Sn2Ge5Se7 [C2/m, monoclinic], -1% uniaxial deformation along [001] | GGA-PBEsol | maximum first-shell Ge–neighbour separation r_max: 2.920 Å | mean transverse strain ε_trans: 0.307 %
Mn4MgO8 [F-43m, cubic] | GGA-PBE | cell parameter a: 8.229 Å | ρ: 4.435 g cm⁻³ | mean nearest-neighbour distance: 1.936 Å